DFT results

LDA run on Ge₃Bi₂Te₆ (space group Cm), Se on the Te site (Se_Te) (site 4 of 6), site fraction 1/18 finished: DOS near EF (about ±0.4 eV) = 0.220 states/eV per atom
HSE06 run on Ti₃Mo₂Zn, (101) thin film, t_film ≈ 9 Å, surface ∥ parent {310}_cubic finished: DOS near EF (about ±0.2 eV) = 0.725 states/eV per atom
PBEsol run on (100)-oriented Hf₅C₄N surface (space group C2/m), slab thickness = 14.1 Å finished: surface energy σ = 4.33 J m-2
Stillinger-Weber (force field) run on Cd₃ZnSTe₃ (space group R3m) finished: bulk modulus K = 49 GPa
PBEsol run on TiFe4In (space group F-43m), Sc substituting for Ti, 1 in 4 (remark: doubtful) finished: substitution energy E_sub = -0.01 eV
r²SCAN+D3(BJ)-ATM+SOC run on W₃MoCu₂Al₁₀ (space group P4/mmm), neutral C in an interstitial position (Cᵢ), 32 atoms per supercell, pure elements as reference finished: formation energy E_f = 1.18 eV
r2SCAN run on (112̄0)-oriented KBS₂ surface (space group R3̄c), slab thickness = 7.8 Å finished: computed band gap = 3.12 eV
HSE06 run on YbBr₂ (space group Pbca), Cl on the Br site (Cl_Br) (4-fold site), site fraction 1/16 (remark: doubtful: two programs disagree under PBEsol) finished: computed width of the largest electronic gap close to EF = 3.152 eV, computed HOMO-LUMO gap = 3.152 eV